DFT results

Task: estimate the r²SCAN result for tetragonal Al4PtSi (No. 123).
Answer: intrinsic resistivity at 300 K 19.4 uOhm cm

Task: estimate the GGA-PBEsol result for orthorhombic TiGeSi (No. 43).
Answer: intrinsic resistivity at 300 K 12.5 uOhm cm

Q: What does r²SCAN give for Cu3Ni (Pmm2) (on the lattice of Cu3Al)?
A: The intrinsic resistivity at 300 K is 4.6 uOhm cm.
In experiments on unstrained Cu0.75Ni0.25 (alloy, Fm-3m), the resistivity is 30.6 μΩ cm (polycrystal, 293 K, annealed, nominal composition).

Q: What does GGA-PBEsol give for tetragonal Mo2W4TiTa (No. 115)?
A: The intrinsic resistivity at 300 K is 4.7 uOhm cm.

Q: What does GGA-PBEsol give for orthorhombic Ti3Ge (No. 63)?
A: The intrinsic resistivity at 300 K is 60.8 uOhm cm.

Task: estimate the r²SCAN result for D022 Pd3Ta (No. 139).
Answer: intrinsic resistivity at 300 K 9.9 uOhm cm

Task: estimate the GGA-PBEsol result for CaZnGe (P63/mmc) (on the lattice of CaZnSi) (remark: doubtful).
Answer: intrinsic resistivity at 300 K 78.6 uOhm cm

Q: What does GGA-PBEsol give for rhombohedral CdAu2Sr (No. 166) (in the SrAu2In lattice)?
A: The intrinsic resistivity at 300 K is 11.4 uOhm cm.

Task: estimate the GGA-PBEsol result for rhombohedral Zn3Ni3Ge (No. 166).
Answer: intrinsic resistivity at 300 K 17.1 uOhm cm

Q: What does GGA-PBEsol give for trigonal ordered Zr0.5Ti0.5 (No. 164) (2/2 SL)?
A: The intrinsic resistivity at 300 K is 88.6 uOhm cm.

Task: estimate the r²SCAN result for orthorhombic NiNbTa (No. 46).
Answer: intrinsic resistivity at 300 K 52.9 uOhm cm

Q: What does GGA-PBEsol give for monoclinic ordered W0.8Mo0.2 (No. 12)?
A: The intrinsic resistivity at 300 K is 5.4 uOhm cm.

Q: What does r²SCAN give for tetragonal Ag3Y2Ba (No. 123)?
A: The intrinsic resistivity at 300 K is 29.4 uOhm cm.

Task: estimate the r²SCAN result for hexagonal Ti4C2PSe (No. 187).
Answer: intrinsic resistivity at 300 K 28.9 uOhm cm

Task: estimate the GGA-PBEsol result for hexagonal AlRuHf4C2 (No. 187).
Answer: intrinsic resistivity at 300 K 64.3 uOhm cm

Q: What does GGA-PBEsol give for tetragonal Au3Zr2Al (No. 123)?
A: The intrinsic resistivity at 300 K is 19.9 uOhm cm.

Q: What does GGA-PBEsol give for hexagonal Cu2SrSi (No. 194)?
A: The intrinsic resistivity at 300 K is 14.6 uOhm cm.

Task: estimate the r²SCAN result for hexagonal ReW2TaP4 (No. 187).
Answer: intrinsic resistivity at 300 K 33.4 uOhm cm

Task: estimate the r²SCAN result for HfPdAgSi2 (I-4m2) (on the lattice of HfPdCuSi2).
Answer: intrinsic resistivity at 300 K 17.7 uOhm cm

Task: estimate the GGA-PBEsol result for tetragonal VW2Ta3 (No. 123).
Answer: intrinsic resistivity at 300 K 11.3 uOhm cm

Task: estimate the GGA-PBEsol result for Ti3W3Si4 (Amm2).
Answer: intrinsic resistivity at 300 K 63.9 uOhm cm

Q: What does r²SCAN give for tetragonal Sc2Ge (No. 129)?
A: The intrinsic resistivity at 300 K is 62.5 uOhm cm.

Q: What does GGA-PBEsol give for tetragonal Al4Co (No. 139) (applied [110]–[001] shear of +2.25%)?
A: The intrinsic resistivity at 300 K is 8.5 uOhm cm.

Q: What does r²SCAN give for trigonal AlZnAu2Li (No. 156)?
A: The intrinsic resistivity at 300 K is 10.8 uOhm cm.

Task: estimate the GGA-PBEsol result for tetragonal W3Ti2Ta (No. 123).
Answer: intrinsic resistivity at 300 K 19.1 uOhm cm

Task: estimate the GGA-PBEsol result for BaPd3Au2 (P6/mmm) (remark: doubtful).
Answer: intrinsic resistivity at 300 K 20.3 uOhm cm

Task: estimate the r²SCAN result for tetragonal CdRhHf4 (No. 123) (in the Hf4RhIn lattice).
Answer: intrinsic resistivity at 300 K 33.6 uOhm cm

Task: estimate the r²SCAN result for orthorhombic In2AlBaGe (No. 44).
Answer: intrinsic resistivity at 300 K 37.8 uOhm cm

Q: What does r²SCAN give for tetragonal Rh2MoTi3 (No. 123)?
A: The intrinsic resistivity at 300 K is 29.0 uOhm cm.

Task: estimate the r²SCAN result for tetragonal CoRuScP2 (No. 119).
Answer: intrinsic resistivity at 300 K 20.8 uOhm cm

Task: estimate the GGA-PBEsol result for Nb6IrAl (Pm-3).
Answer: intrinsic resistivity at 300 K 71.5 uOhm cm

Q: What does GGA-PBEsol give for orthorhombic TaGeSi (No. 22)?
A: The intrinsic resistivity at 300 K is 31.7 uOhm cm.
In experiments on TaGeSi (P6222), the resistivity is 60 μΩ cm (298 K).